Simulation summary

compound & system & functional & remark & core-level Ni 2p3/2 binding-energy shift (relative to the substrate's own line) [eV] \\
\hline
clean (010)-oriented NiSi surface (Pnma convention, b shorter than a and c) & surface Ni atom (bonded to 4 Si, and to Mo of the adsorbate; 0.1 Å below the adsorbate-free surface's top heavy atom) beside reacted MoF6 (split into F4Mo (on Ni and Si) and 2 × F (on Si)), coverage 0.89 per nm² & RPBE ΔSCF on r2SCAN+rVV10 geometries & its lab check passed, but had no case like this; the thin slab distorts; the surface is metastable, as it has a lower form; other products may be lower & -0.83 \\